CoRu5Sn6 in #12, ε_biax = -1.2% in the (001) plane | DFT-PBEsol | electronic DOS in a window of about ±0.4 eV centered on the Fermi energy: 1.056 states/eV per atom | near-E_F spin polarization: -20.01 % | largest on-site spin moment: 1.167 μ_B | E_strained − E_unstrained: 2.535 meV atom⁻¹ | average in-plane normal stress (+ tensile, − compressive): -2.065 GPa
Sn3CuNi2 in #167 | DFT-PBEsol | electronic DOS in a window of about ±0.4 eV centered on the Fermi energy: 0.468 states/eV per atom | Hill-averaged shear modulus G_H: 48.77 GPa | Young's modulus (Voigt–Reuss–Hill average): 128.6 GPa | elastic stiffness c11: 162.9 GPa | elastic stiffness c12: 101.0 GPa | elastic stiffness c13: 88.08 GPa
MnIrZn4 in #12, uniaxial ε_[100] = +1.5%, ε_⊥ = 0 | DFT-HSE06 | electronic DOS in a window of about ±0.4 eV centered on the Fermi energy: 0.164 states/eV per atom | largest on-site spin moment: 4.280 μ_B
ZrCrSi4C6 in #25 | DFT (LDA) | electronic DOS in a window of about ±0.4 eV centered on the Fermi energy: 0.257 states/eV per atom | near-E_F spin polarization: 12.93 % | largest on-site spin moment: 0.937 μ_B
orthorhombic MnAl6 | DFT-r2SCAN | electronic DOS in a window of about ±0.4 eV centered on the Fermi energy: 0.313 states/eV per atom
HfTiAsSb in P63mc | HSE12 | electronic DOS in a window of about ±0.4 eV centered on the Fermi energy: 0.313 states/eV per atom
Nb4GaC3 in #194, ε_biax = -1.6% in the (0001) plane | DFT-PBEsol | electronic DOS in a window of about ±0.4 eV centered on the Fermi energy: 0.304 states/eV per atom | E_strained − E_unstrained: 9.866 meV atom⁻¹ | average in-plane normal stress (+ tensile, − compressive): -7.753 GPa
TiRuSi in #62, ε_biax = -3% in the (001) plane | DFT-r2SCAN | electronic DOS in a window of about ±0.4 eV centered on the Fermi energy: 0.447 states/eV per atom | E_strained − E_unstrained: 14.38 meV atom⁻¹ | average in-plane normal stress (+ tensile, − compressive): -6.177 GPa
Mo4ReS9Te in #8, (001) biaxial strain, ε_∥ = -2.4%, ε_⊥ = 0 | HSE06+D3(BJ) | electronic DOS in a window of about ±0.4 eV centered on the Fermi energy: 0.263 states/eV per atom | near-E_F spin polarization: 16.61 % | largest on-site spin moment: 0.568 μ_B
NbSe2 in #194 | rev-vdW-DF2 | electronic DOS in a window of about ±0.4 eV centered on the Fermi energy: 0.619 states/eV per atom
TiCrMo2C2N2 in P-3m1 | DFT-r2SCAN | electronic DOS in a window of about ±0.4 eV centered on the Fermi energy: 0.366 states/eV per atom | near-E_F spin polarization: -4.69 % | largest on-site spin moment: 0.586 μ_B
Mo3RuIrPt in #38 | DFT-r2SCAN | electronic DOS in a window of about ±0.4 eV centered on the Fermi energy: 0.756 states/eV per atom
VCoGe in #62 | vdW-DF3-opt1 | electronic DOS in a window of about ±0.4 eV centered on the Fermi energy: 0.907 states/eV per atom
Pt3NiSe8 in R-3m | GFN1-xTB (tight binding) | electronic DOS in a window of about ±0.4 eV centered on the Fermi energy: 0.553 states/eV per atom
In3Al2B2N7 in #107 | DFT-PBEsol | electronic DOS in a window of about ±0.4 eV centered on the Fermi energy: 0.134 states/eV per atom
Nb3Co4Ge2Si2 in #71 | DFT-PBEsol | electronic DOS in a window of about ±0.4 eV centered on the Fermi energy: 0.630 states/eV per atom | Hill-averaged shear modulus G_H: 115.2 GPa | Young's modulus (Voigt–Reuss–Hill average): 294.4 GPa | VRH Poisson's ratio: 0.278 | polycrystalline longitudinal sound velocity: 6.747 km/s | isotropic aggregate V_S: 3.742 km/s